Calculated properties

Q: What does r²SCAN+rVV10 give for the etch step (*O)3SiF + CHF3(g) → (*O)2SiF2 + *OCHF2 (CHF3 breaking the Si-O back bond) on α-cristobalite SiO₂ cut along the (101) plane and hydroxylated to 4.9 Q³ Si–OH groups per nm² (1.63 nm² cell)?
A: The change in outward dipole moment per cell from the initial surface to the adsorbed products is -0.10 e Å.

Task: estimate the r²SCAN+rVV10 result for the etch step (*Si)2SiCl2 + HF(g) → (*Si)SiCl2F + *SiH (HF breaking the Si-Si back bond; once the site has reacted with 1 Cl2) on (2×1)-reconstructed Si(100) surface with each dimer atom capped by a single Cl (1.18 nm² cell) (remark: includes the strain of a crowded layer).
Answer: change in the slab's outward dipole per simulation cell on going from the unreacted surface to the saddle point 0.07 e Å, charge q on the reacting F at the TS geometry by Hirshfeld partitioning -0.07 e, charge q on the reacting H at the TS geometry by Hirshfeld partitioning 0.10 e and change in outward dipole moment per cell from the initial surface to the adsorbed products 0.00 e Å